Calculated properties

Formula	Space group	Method	B$_{0}$ [GPa]
Mn$_{3}$Ni$_{5}$	No. 65	r²SCAN	168